Calculated properties

r²SCANh run on Li2PtS3 in No. 12 finished: net magnetic moment = 0.00 μB/atom
r2SCAN meta-GGA run on La2Be2GeAs in No. 186 finished: volume = 20.5 Å³/atom
r2SCAN meta-GGA run on Ni3Ge2 in No. 166, (0001) surface, spin polarisation off finished: work function = 4.77 eV
r2SCAN meta-GGA run on MgVMo3N6 in P-31m (remark: the magnetic order is undecided) finished: largest atomic moment = 0.96 μB, magnetisation = 0.00 T, size of the spin polarisation at Fermi level = 0.00 %, lead of parallel spins over the best other order = -1 meV per magnetic atom
r²SCAN+U run on Al2Ti3O5 in C2/m finished: volume = 10.7 Å³/atom
r²SCAN+DMFT at 600 K with a fixed double counting, paramagnetic run on TaV3Ru4 in No. 229, double counting: fixed, bands: r2scan, kelvin: 600 finished: paramagnet's gap by DMFT = 0.0 eV, mass enhancement by DMFT = 1.40, electronic heat capacity coefficient γ by DMFT, per formula unit = 39.1 mJ/(mol K²), paramagnet's largest lasting local moment along one axis by DMFT = 0.58 μB, largest instantaneous local moment along one axis by DMFT = 1.91 μB
r2SCAN meta-GGA run on CaVO3F in No. 62 finished: density = 3.72 g/cm³, energy above competing phases = 37 meV/atom, cohesive energy = 5.83 eV/atom
r²SCAN+D4 run on LiCdBi in No. 62 finished: volume = 26.6 Å³/atom
r²SCAN+U run on Li3Fe2(PO4)3 in P21/c finished: formation energy = -2.39 eV/atom
r²SCAN+rVV10 run on Mg2WSe4 in No. 12 finished: volume = 21.9 Å³/atom
r2SCAN meta-GGA run on W2SiO6 in No. 4 finished: volume = 11.3 Å³/atom
r2SCAN meta-GGA run on Sc7N in No. 166 finished: formation energy = -0.54 eV/atom
r²SCAN+U run on trichromium tetroxide (Cr3O4) in No. 141 finished: shear modulus = 73 GPa, Young's modulus = 191 GPa
r2SCAN meta-GGA run on LiSi3N4 in Pbcn finished: shear modulus = 119 GPa, Young's modulus = 287 GPa
r²SCANh run on TeO2F2 in No. 14 finished: computed band gap = 3.99 eV
r2SCAN meta-GGA run on Mn2Fe2Co in No. 166 finished: computed band gap = 0.00 eV
r2SCAN meta-GGA run on Mo2Mn2C in Fd-3m finished: net magnetic moment = 0.45 μB/atom
r2SCAN meta-GGA run on tellurium(VI) oxide (TeO3) in No. 15 finished: net magnetic moment = 0.00 μB/atom
r2SCAN meta-GGA run on Y3MgSn2 in No. 63 finished: net magnetic moment = 0.13 μB/atom
r²SCAN+rVV10 run on Be(PF6)F in R-3 finished: shear modulus = 8 GPa, Young's modulus = 20 GPa
r2SCAN meta-GGA run on Ru3B4 in P63/mmc finished: net magnetic moment = 0.00 μB/atom
r2SCAN meta-GGA run on V4Fe8Ga3Si in Pm-3m finished: shear modulus = 103 GPa, Young's modulus = 254 GPa
r2SCAN meta-GGA run on YFeC in No. 131, (101) surface finished: work function = 3.02 eV
r2SCAN meta-GGA run on Ru3Si in No. 11 finished: density = 10.58 g/cm³, energy above competing phases = 33 meV/atom, cohesive energy = 6.19 eV/atom